| Crystal | Space group | System | Theory | Remark | Result |
|---|---|---|---|---|---|
| La₅NSe₄ | C2/m, monoclinic | (101̄) surface | r2SCAN meta-GGA | on (10−1), N next to La, H to La and N | r2SCAN NH₃* dissociation barrier 0.41 eV; energy of the NH₃ dissociation transition state with the r2SCAN functional -0.36 eV |
| Ru₂MnSn | I4/mmm, tetragonal | - | r2SCAN meta-GGA | - | K0 201 GPa |
| Mg₂RuO₄ | P4₁22, tetragonal | (111) surface | r2SCAN meta-GGA | - | surface energy γ 1.78 J/m2 |
| Hg₂Zn₂TeSe₃ | C2, monoclinic | (201) surface | r2SCAN+rVV10 | - | E_vac − E_VBM 5.62 eV |
| Sr5Pt2Ag2Sb4Cl2 | R-3m | - | r2SCAN+rVV10 | - | calculated electronic band gap 0.00 eV |
| BaPtO₃ | Pm3̄m, cubic | - | r2SCAN meta-GGA | - | crystallographic density Dx 9.38 g/cc; decomposition energy ΔEd (compound minus competing phases) 220 meV atom⁻¹; cohesive energy 4.77 eV atom⁻¹; density of states at the Fermi energy 0.58 per eV per atom |
| MgVO₂ | R3̄m, rhombohedral | - | HSE06 hybrid DFT | - | enthalpy of formation -2.65 eV atom⁻¹ |
| MnFe₂Sb₂(PO₄)₆ | R3̄, rhombohedral | - | r2SCAN+U | - | maximum atomic magnetic moment μ_max 4.43 μ_B; saturation magnetization 0.13 T; E(lowest non-FM order) − E(FM) -5 meV per magnetic atom |
| MoMnP | P6̄2m, hexagonal | - | r2SCAN meta-GGA | - | G 107 GPa; modulus of elasticity in tension 272 GPa |
| CsMgTeBr | P21/c | - | r2SCAN meta-GGA | - | mean atomic volume 38.8 Å^3/atom |
| InSbO4 | I41md | Zn on In's site | r2SCAN+rVV10, against HSE06's band edges | - | EA − EV 1.19 eV; energy separation between the deepest defect level and the nearest band edge 1.08 eV |
| WSiO4 | Cmcm | - | r2SCAN+U | - | net spin moment 0.00 Bohr magnetons per atom |
| Ba₈O(O₂)₇ | P4/nmm, tetragonal | - | r2SCAN meta-GGA | - | K0 75 GPa |
| LiPt₃Cu | P3m1, trigonal | - | r2SCAN meta-GGA | - | K0 176 GPa |
| Ti₂Ru₈AlSi₅ | P4/mmm, tetragonal | - | r2SCAN meta-GGA | - | enthalpy of formation -0.83 eV atom⁻¹ |
| Sr₁₆Bi₈AuSc₇O₄₈ | P1̄, triclinic | - | r2SCANh | - | enthalpy of formation -2.53 eV atom⁻¹ |
| Ti₃Au₂N₂ | R3̄m, rhombohedral | - | r2SCAN meta-GGA | - | calculated electronic band gap 0.00 eV |
| MgZnHfS₄ | P4₁22, tetragonal | (210) surface | r2SCAN+rVV10 | - | surface energy γ 0.87 J/m2 |
| W₄Mo₄Re₃Si₂₂ | Cm, monoclinic | - | r2SCAN meta-GGA | - | net spin moment 0.00 Bohr magnetons per atom |
| Fe₅Co₄Ge | Cmmm, orthorhombic | pair: Co Fe | PET-OMATPES scaled to r2SCAN, in a cluster expansion on structures that the potential relaxed and DFT didn't | or higher | temperature at which the structure becomes fully disordered in a machine-learning potential's cluster expansion, rescaled to DFT 4000 K |
| Ti3Al25 | R-3m | - | r2SCAN meta-GGA | - | crystallographic density Dx 3.07 g/cc; cohesive energy 3.87 eV atom⁻¹; density of states at the Fermi energy 0.388 per eV per atom |
| NaRuO3 | Pn-3 | - | r2SCAN meta-GGA | - | maximum atomic magnetic moment μ_max 1.38 μ_B; saturation magnetization 0.00 T; E(lowest non-FM order) − E(FM) -159 meV per magnetic atom |
| LiBi₄S₇ | P1, triclinic | (110) surface | r2SCAN+rVV10 | - | surface energy γ 0.41 J/m2 |
| Ni₆Cd₃Sn₂ | C2/m, monoclinic | (001) surface, slab: large | RPBE | relaxed again to a c axis 9% longer than its try's | DFT-RPBE adsorption energy E_ads of H 0.62 eV |